Calculated properties

α-cristobalite SiO$_2$(101) surface with 4.9 single silanols/nm², etch step (*O)3Si(SH) + HF(g) + H2O(g) → (*O)2SiF(SH) + *OH + H2O(g) (HF breaking the Si-O back bond, with H2O as the proton's relay), lateral cell size: 1.63 nm² by HSE06-D3(BJ)//r2SCAN+rVV10 (remark: r2SCAN+rVV10 missed its lab check on barriers) → activation energy E$_a$ with respect to the adsorbed reactant state 1.51 eV, energy of the transition state with respect to the infinitely separated reactants 0.20 eV, reverse activation barrier with respect to the adsorbed final state 0.19 eV
Cl-covered Si(001)-2×1, reaction GeH4(g) + Cl* → H* + GeH3Cl(g) (exchange with a surface group; the two bonds swap partners) at a surface Si atom, 2.36 nm² simulation cell by r2SCAN+rVV10 (remark: not checked against measurements) → energy barrier measured from the adsorbed state 1.62 eV, E$_{TS}$ − E(separated reactants) 1.51 eV, E$_b$,rev referenced to the adsorbed products 1.25 eV, overall energy barrier including desorption (largest rise from any state to a later one) 1.62 eV
Si0.5Ge0.5(100), with OH on each dimer's Si and H on its Ge, on alternate sides of the row, etch step (*Ge)(*GeH)(*Si)Si(OH) + H2O(g) + H2O(g) → (*Ge)(*Si)Si(OH)2 + *GeH2 + H2O(g) (H2O breaking the Si-Ge dimer bond, with a second H2O as the proton's relay), at the Si that starts bonded to O at 1.66, Si at 2.36, Ge at 2.40 and Ge at 2.46 Å, whose 2.46 Å bond breaks, 1.22 nm² cell by HSE06-D3(BJ)//r2SCAN+rVV10 (remark: r2SCAN+rVV10 missed its lab check on barriers; a higher saddle may lie on the way; one random arrangement of the alloy) → activation energy E$_a$ with respect to the adsorbed reactant state 1.12 eV, energy of the transition state with respect to the infinitely separated reactants -0.08 eV, reverse activation barrier with respect to the adsorbed final state 1.47 eV